Simulation summary

1. cubic cobalt monoaluminide (CoAl) [No. 221], suspended 0.46 nm diameter [110]-oriented nanowire, 6 atoms per repeat, as Al3Co3: r2SCAN on rescaled PBEsol geometries (remark: this method missed its lab check on elements' work functions; partly reconstructed from the ideal cut) work function 4.10 eV
2. dissociation of adsorbed EtCp into cyclo[C(CHCH₃)CHCHCHCH]* and H* on the Ir(111) surface: optB88-vdW//rev-vdW-DF2 (remark: not checked against measurements) reaction energy at infinite separation of the adsorbed species -0.50 eV
3. gaseous LaCl2(NHMe2), name: dichloro(dimethylamine)lanthanum: ωB97M-V//ωB97X-D3(BJ) (remark: not checked against measurements) adiabatic electron affinity 0.72 eV
4. the reaction TiHCpCl2* → TiCpCl2* + H* on Al-terminated γ-TiAl(110): r2SCAN+rVV10//rev-vdW-DF2 (remark: this method puts whole depositions too far uphill; the energy of spin polarization is rev-vdW-DF2's; the slab's lower magnetic state isn't used) reaction energy at infinite separation of the adsorbed species -0.26 eV
5. nickel replacing aluminum at a Σ5 (310)[001] symmetrical tilt boundary in CsCl-structured RuAl, 1.18 solute atoms per nm²: r2SCAN + Landauer transport (remark: this method missed its lab check on pure metals' clean boundaries; what a magnetic solute adds depends strongly on the functional; the functionals differ on the solute's moment; may not be converged) spin-up RA product 5.01 fΩ m², RA of the spin-down channel alone 4.89 fΩ m²
6. SF₄ on α-cristobalite SiO₂(101) with 2.4 trimethylsiloxy and 2.4 OH groups per nm², coverage 0.61 per nm², intact: r2SCAN+rVV10 (remark: distant slab atoms move, so it may depend on the cell's size; one of several forms of this termination; at best metastable, as a reacted form is lower in r2SCAN+rVV10) E_def,surf 0.26 eV, adsorbate preparation energy 0.08 eV, ΔE_int of the deformed adsorbate and slab -0.85 eV, adsorption energy contribution from nonlocal vdW correlation -0.35 eV, ZPE change on adsorption 0.02 eV, highest harmonic vibrational frequency of the adsorbate 858 1/cm
7. adsorbed CCHC on Rh(111) with preadsorbed CN at 2.0 per nm², 1.01 nm² cell: rev-vdW-DF2 nearest-neighbour C_ads–Rh_surf distance 1.95 Å, C–C bond length in the adsorbate 1.46 Å, intramolecular C–H bond length of the adsorbed species 1.10 Å
8. α-aluminum(III) oxide, Cu interstitial, charge 0, spin 1/2, about C1 symmetry, nucleus: O with 4 Al at 1.84 to 2.10 Å and 1 Cu at 2.35 Å, 2.1 Å from the atom with the most spin: r2SCAN on HSE06 geometries (remark: this charge is never the stable one; the sign means little, as η is near 1) ¹⁷O quadrupole coupling constant 2.39 MHz